We ran r²SCAN on sulphohalite (Na6(SO4)2ClF) and found that its energy of formation is -2.10 eV per atom. When NiTi4BN4 (P4/nmm, #129) is calculated with r²SCAN, the energy of formation is -1.49 eV per atom.